{"formula": "CoIn4La", "sg": "No. 63", "xc": "PBEsol+DMFT", "largest persistent d-electron local moment in the paramagnet [μ_B]": 0.220, "maximum instantaneous local moment of a d shell [μ_B]": 1.406, "quasiparticle mass renormalisation": 1.260}
{"formula": "Ag3F7Ru", "sg": "No. 8", "xc": "SevenNet-0 (machine-learned potential)", "remark": "without LO-TO splitting", "top zone-centre optical mode [cm⁻¹]": 482}
{"formula": "Al2In2P3Sb", "sg": "No. 8", "case": "with the lattice vectors of Ga2Al2P3Sb", "xc": "HSE", "Debye characteristic temperature from elastic data [K]": 331.6}
{"formula": "CdHg7S5Se3", "sg": "No. 156", "xc": "r²SCAN0", "calculated band gap [eV]": 0.91}